DFT results

Task: estimate the HSE06 on r²SCAN geometries result for an O atom (bonded to 2 Ga and 1 Zn; 2.72 Å from the defect) at interstitial H (charge +1; as a hydroxyl; nearest metals Ga at 2.4 Å, Zn at 2.4 Å, Ga at 2.6 Å, Ga at 3.1 Å and Ga at 3.3 Å) in amorphous ternary oxide containing gallium and zinc in a mole ratio of 2 to 1 (remark: such values missed their lab check; a learned potential made the glass).
Answer: ¹⁷O C_Q 5.56 MHz

Q: What does HSE06 on r²SCAN geometries give for an O atom (bonded to 2 Ga and 1 Zn; 2.82 Å from the defect) at an O vacancy holding one H (charge +1; as H on metal; the missing O was bonded to 2 In, 1 Ga and 1 Zn; nearest metals Ga at 1.8 Å, Zn at 2.1 Å, In at 2.2 Å, In at 2.5 Å and In at 3.4 Å) in amorphous multicomponent oxide with In, Ga and Zn cations in a mole ratio of 3:2:1 (remark: such values missed their lab check; a learned potential made the glass)?
A: The ¹⁷O C_Q is 6.14 MHz.

Task: estimate the r2SCAN result for an O atom (bonded to 3 Ga; 2.00 Å from the defect) at an O vacancy (charge +2; the missing O was bonded to 3 Ga; nearest metals Ga at 1.7 Å, Ga at 2.4 Å, Ga at 2.7 Å, Ga at 2.9 Å and Ga at 3.2 Å) in amorphous ternary oxide containing gallium and zinc in a mole ratio of 5 to 1 (remark: such values missed their lab check; a learned potential made the glass; the sign means little, as η is near 1).
Answer: ¹⁷O C_Q -4.87 MHz and quadrupole asymmetry parameter η 0.90

Q: What does HSE06 on r²SCAN geometries give for an O atom (bonded to 2 In and 1 Ga; 2.39 Å from the defect) at interstitial H (charge -1; as H on metal; nearest metals Ga at 1.5 Å, Ga at 1.9 Å, Ga at 2.8 Å, In at 3.0 Å and Ga at 3.1 Å) in amorphous ternary oxide containing indium and gallium in a mole ratio of 1 to 2 (remark: such values missed their lab check; a learned potential made the glass; usually not the lowest form at this charge)?
A: The ¹⁷O C_Q is 5.54 MHz.

Q: What does LAK on r²SCAN geometries give for an O atom (bonded to 1 In and 2 Ga; 3.95 Å from the defect) at an O vacancy with two H 2.2 and 4.7 Å away (charge +2; as one H on metal and a hydroxyl; the missing O was bonded to 2 In, 1 Ga and 1 Zn; the metals nearest to the vacant site are Zn at 2.0 Å, Ga at 2.1 Å, In at 2.5 Å, In at 2.9 Å and Ga at 3.2 Å) in amorphous multicomponent oxide with In, Ga and Zn cations in a mole ratio of 1:2:1 (remark: such values missed their lab check; a learned potential made the glass)?
A: The ¹⁷O C_Q is 4.53 MHz.

Q: What does LAK on r²SCAN geometries give for an O atom (bonded to 1 Ga and 3 Zn; 2.86 Å from the defect) at an O vacancy holding one H (charge +1; as H on metal; the missing O was bonded to 1 Ga and 3 Zn; nearest metals Ga at 1.8 Å, Zn at 2.0 Å, Zn at 2.3 Å, Zn at 3.1 Å and Ga at 3.4 Å) in amorphous ternary oxide containing gallium and zinc in a mole ratio of 1 to 2 (remark: such values missed their lab check; a learned potential made the glass; includes a lasting rearrangement of the glass; the sign means little, as η is near 1)?
A: The ¹⁷O C_Q is 2.19 MHz.

Task: estimate the LAK on r²SCAN geometries result for an O atom (bonded to 4 In at 2.05 to 2.47 Å) (the higher in coupling of 2 such) in amorphous In-Zn oxide (In:Zn = 5:1) (defect-free, quenched sample 7) (remark: such values missed their lab check; a learned potential made the glass).
Answer: ¹⁷O C_Q -3.04 MHz

Q: What does LAK on r²SCAN geometries give for an O atom (bonded to 3 Ga; 3.41 Å from the defect) at an O vacancy (charge +2; the missing O was bonded to 1 In and 2 Ga; nearest metals Ga at 2.1 Å, Ga at 2.4 Å, In at 2.5 Å, Ga at 3.6 Å and Ga at 3.6 Å) in amorphous ternary oxide containing indium and gallium in a mole ratio of 1 to 5 (remark: such values missed their lab check; a learned potential made the glass; includes a lasting rearrangement of the glass)?
A: The ¹⁷O C_Q is 5.09 MHz.

Q: What does LAK on r²SCAN geometries give for an O atom (bonded to 1 In and 2 Ga at 1.85 to 2.21 Å) in amorphous multicomponent oxide with In, Ga and Zn cations in a mole ratio of 1:4:1 (undefected host, quenched structure no. 7) (remark: such values missed their lab check; a learned potential made the glass)?
A: The ¹⁷O C_Q is 5.00 MHz.

Q: What does HSE06 on r²SCAN geometries give for an O atom (bonded to 2 In and 1 Zn; 3.02 Å from the defect) at an O vacancy holding one H (charge +1; as H on metal; the missing O was bonded to 3 In and 1 Zn; nearest metals In at 2.1 Å, In at 2.2 Å, In at 2.5 Å, Zn at 2.7 Å and In at 3.6 Å) in amorphous In-Zn oxide (In:Zn = 2:1) (remark: such values missed their lab check; a learned potential made the glass; includes a lasting rearrangement of the glass)?
A: The ¹⁷O C_Q is 5.13 MHz.

Task: estimate the LAK on r²SCAN geometries result for an O atom (bonded to 1 In, 1 Ga and 1 Zn; 2.98 Å from the defect) at an O vacancy (charge +2; the missing O was bonded to 2 In and 2 Zn; nearest metals Zn at 2.2 Å, In at 2.2 Å, Zn at 2.6 Å, In at 2.6 Å and Ga at 3.3 Å) in amorphous In-Ga-Zn oxide (In:Ga:Zn = 5:1:6) (remark: such values missed their lab check; a learned potential made the glass).
Answer: ¹⁷O C_Q 4.69 MHz

Q: What does r2SCAN give for an O atom (bonded to 4 In; 2.74 Å from the defect) at an O vacancy (charge 0; the missing O was bonded to 4 In; nearest metals In at 1.7 Å, In at 2.0 Å, In at 2.5 Å, In at 2.9 Å and Zn at 3.7 Å) in amorphous multicomponent oxide with In, Ga and Zn cations in a mole ratio of 10:1:1 (remark: such values missed their lab check; a learned potential made the glass)?
A: The ¹⁷O C_Q is 3.53 MHz and the quadrupole asymmetry parameter η is 0.54.

Task: estimate the LAK on r²SCAN geometries result for an O atom (bonded to 1 In and 2 Ga; 2.78 Å from the defect) at an O vacancy holding one H (charge +1; as H on metal; the missing O was bonded to 1 In and 2 Ga; nearest metals Ga at 1.8 Å, In at 2.2 Å, Ga at 2.5 Å, Ga at 3.4 Å and Ga at 3.8 Å) in amorphous multicomponent oxide with In, Ga and Zn cations in a mole ratio of 2:3:1 (remark: such values missed their lab check; a learned potential made the glass; the sign means little, as η is near 1).
Answer: ¹⁷O C_Q 3.80 MHz

Q: What does HSE06 on r²SCAN geometries give for an O atom (bonded to 1 Ga and 2 Zn; 3.85 Å from the defect) at an O vacancy (charge 0; the missing O was bonded to 2 Ga and 1 Zn; nearest metals Ga at 1.4 Å, Zn at 1.9 Å, Ga at 2.0 Å, Ga at 3.3 Å and Ga at 3.4 Å) in amorphous ternary oxide containing gallium and zinc in a mole ratio of 1 to 1 (remark: such values missed their lab check; a learned potential made the glass)?
A: The ¹⁷O C_Q is 5.15 MHz.

Task: estimate the r2SCAN result for an O atom (bonded to 1 In and 2 Ga; 3.50 Å from the defect) at an O vacancy holding one H (charge -1; as H on metal; the missing O was bonded to 1 In, 1 Ga and 1 Zn; nearest metals Ga at 1.6 Å, In at 1.9 Å, Zn at 1.9 Å, Ga at 3.2 Å and In at 3.5 Å) in amorphous InGaZnO4 (cooled at 3 K/ps) (remark: such values missed their lab check; a learned potential made the glass; metals trap two of the electrons, and in HSE06 such forms are almost never as stable as charge +1; includes a lasting rearrangement of the glass).
Answer: ¹⁷O C_Q 4.15 MHz and quadrupole asymmetry parameter η 0.81

Q: What does LAK on r²SCAN geometries give for an O atom (bonded to 2 In and 1 Ga at 1.83 to 2.23 Å) in amorphous ternary oxide containing indium and gallium in a mole ratio of 2 to 1 (undefected host, quenched structure no. 7) (remark: such values missed their lab check; a learned potential made the glass)?
A: The ¹⁷O C_Q is 4.87 MHz.